With r²SCAN, we obtain for Fe7Co8Al (space group Pm-3m) a shear modulus of 122 GPa and a Young's modulus of 305 GPa.
Calculations on orthorhombic Ti-Mo-Ga compound TiMoGa₆ (space group Cmmm) with r²SCAN yield a shear modulus of 92 GPa and a Young's modulus of 224 GPa.
Calculations on monoclinic CaNdNiTaO₆ (space group Pc) with r²SCAN+U (remark: 4f moments left out) yield a net magnetic moment of 0.0 μB per atom.
With r²SCAN, we obtain for trigonal titanium iridium selenide Ti₄IrSe₈ (space group P3̄m1) a shear modulus of 47 GPa and a Young's modulus of 115 GPa.
With r²SCAN, we obtain for tetragonal neodymium nickel germanide NdNi₂Ge₂ (space group I4/mmm) (remark: 4f moments left out) a net magnetic moment of 0.0 μB per atom.
With r²SCAN, we obtain for the (110) surface of HfRuIrIn (space group F-43m) a work function of 4.4 eV.
With GGA-PBEsol, we obtain for Ag (space group C2/m) a formation energy of 0.1 eV per atom.
Calculations on HfV26C27 (space group Fm-3m) with r²SCAN yield a net magnetic moment of 0.0 μB per atom.
Calculations on Ge4V2O13 (space group C2) with r²SCAN+U yield a net magnetic moment of 0.0 μB per atom.
Calculations on a triclinic palladium silicide Pd₁₃Si₂(023) slab (space group P1̄) with r²SCAN yield a surface energy of 1.4 J/m².
Calculations on orthorhombic calcium cobalt silicide CaCoSi₂ (space group Cmcm) with r²SCAN yield a volume of 17 Å³ per atom.
With r²SCAN+U, we obtain for monoclinic yttrium aluminum tungsten oxide Y₁₁AlW₁₂O₄₈ (space group Cm) a volume of 13 Å³ per atom.